Computed values

HfSn2GeO8 (Cm), neutral Hf-on-Sn antisite (site 1 of 2), 36-atom cell, from the pure elements
functional: SevenNet-0 (machine-learned potential)
E<sub>f</sub>: -5.6 eV

Sr2Au4AgSn3 (P-4m2), neutral Sr-on-Sn antisite (5-fold site), 30-atom cell, from the pure elements
functional: SevenNet-0 (machine-learned potential)
E<sub>f</sub>: -0.1 eV

TiV2MoO10 (P4), neutral F interstitial, 28-atom cell, from the pure elements
functional: r2SCAN+rVV10
remark: doubtful: it includes the strain energy of another functional's geometry
E<sub>f</sub>: -0.7 eV

ThRuSi<sub>3</sub> (I4mm), neutral H<sub>i</sub>, 25-atom cell, from the pure elements
functional: r2SCAN meta-GGA
E<sub>f</sub>: 0.6 eV

GeSi<sub>7</sub> (Pmn2<sub>1</sub>), neutral Va<sub>Ge</sub>, 32-atom cell, Si-rich
functional: DFT-LDA
remark: doubtful: it includes the strain energy of another functional's geometry
E<sub>f</sub>: 3.1 eV

La<sub>4</sub>CuZn (P4/mmm), neutral Cu<sub>Zn</sub>, 24-atom cell, from the pure elements
functional: r2SCAN meta-GGA
E<sub>f</sub>: 0.5 eV

Ba2Pt3AuGa4 (P-4m2), neutral Pt vacancy (4-fold site), 30-atom cell, from the pure elements
functional: DFT (PBEsol)
E<sub>f</sub>: 1.3 eV

In6NP2As3 (P1), neutral P vacancy (site 1 of 2), 24-atom cell, from the pure elements
functional: r2SCAN meta-GGA
E<sub>f</sub>: 2.0 eV

Ga<sub>4</sub>Al<sub>4</sub>P<sub>7</sub>As (P1), neutral Va<sub>Ga</sub> (site 3 of 4), 32-atom cell, from the pure elements
functional: HSE06 hybrid DFT
remark: doubtful: it includes the strain energy of another functional's geometry
E<sub>f</sub>: 5.4 eV

Pt<sub>2</sub>CuGa (I4/mmm), neutral Cu<sub>Pt</sub>, 32-atom cell, from the pure elements
functional: DFT (PBEsol)
E<sub>f</sub>: 0.7 eV

lutetium oxysulphide (P-3m1), neutral O<sub>i</sub>, 30-atom cell, from the pure elements
functional: HSE06 hybrid DFT
E<sub>f</sub>: 0.0 eV

Cr8Ru (I4/mmm), neutral Cr vacancy (8-fold site), 27-atom cell, Ru-rich
functional: AM05
remark: doubtful: it includes the strain energy of another functional's geometry
E<sub>f</sub>: 2.9 eV

Hf4GePN2 (P-6m2), neutral He interstitial, 32-atom cell, from the pure elements
functional: rMS-RPBEl
remark: doubtful: it includes the strain energy of another functional's geometry
E<sub>f</sub>: 3.2 eV

Rb<sub>2</sub>PdH<sub>6</sub> (Fm-3m), neutral H<sub>i</sub>, 36-atom cell, from the pure elements
functional: MACE-MPA-0+D3(BJ) (machine-learned potential)
E<sub>f</sub>: 0.2 eV

MgCu<sub>2</sub>Zn<sub>4</sub> (I4/mmm), neutral Va<sub>Cu</sub>, 28-atom cell, from the pure elements
functional: DFT (PBEsol)
E<sub>f</sub>: 1.2 eV

Mg<sub>2</sub>CdZnO<sub>4</sub> (Cm), neutral Cd<sub>Zn</sub>, 32-atom cell, from the pure elements
functional: HSE06 hybrid DFT
remark: doubtful: it includes the strain energy of another functional's geometry
E<sub>f</sub>: 1.3 eV

ZrTa<sub>2</sub>WC<sub>4</sub> (I-4m2), neutral Va<sub>W</sub>, 32-atom cell, from the pure elements
functional: HSE06 hybrid DFT
remark: doubtful: it includes the strain energy of another functional's geometry
E<sub>f</sub>: 2.7 eV

Mg<sub>2</sub>OS (Pmmn), neutral H<sub>i</sub>, 32-atom cell, from the pure elements
functional: PET-OMat-S+D3(BJ) (machine-learned potential)
E<sub>f</sub>: 2.2 eV

RbFeS<sub>2</sub>O<sub>8</sub> (P-3), neutral Fe<sub>i</sub>, 36-atom cell, from the pure elements
functional: r2SCAN meta-GGA
remark: not the ground state; doubtful: the run may have ended in a false, metastable or unconverged electronic or spin state
E<sub>f</sub>: 1.2 eV

InCoSb (F-43m), neutral In-on-Co antisite, 24-atom cell, from the pure elements
functional: r2SCAN+rVV10
E<sub>f</sub>: 1.2 eV

CaSb<sub>2</sub>O<sub>4</sub> (C2/m), neutral H<sub>i</sub>, 28-atom cell, from the pure elements
functional: HSE06+D3(BJ)
remark: doubtful: it includes the strain energy of another functional's geometry
E<sub>f</sub>: 1.5 eV

NaBiTi2O6 (P4mm), neutral Ti vacancy, 40-atom cell, from the pure elements
functional: DFT-LDA
remark: doubtful: it includes the strain energy of another functional's geometry
E<sub>f</sub>: 12.1 eV

RbLuO<sub>2</sub> (P6<sub>3</sub>/mmc), neutral Va<sub>O</sub>, 32-atom cell, from the pure elements
functional: DFT (PBEsol)
E<sub>f</sub>: 6.6 eV

BaMg2LaCo (P4/mmm), neutral La-on-Mg antisite, 30-atom cell, from the pure elements
functional: PET-OMat-S (machine-learned potential)
E<sub>f</sub>: 0.5 eV